{"formula": "hcp In", "sg": "P63/mmc", "xc": "LDA", "density of electronic states g(E) within roughly 0.2 eV on either side of the Fermi level [states/eV per atom]": 0.445, "average Fermi velocity [10⁵ m/s]": 14.35}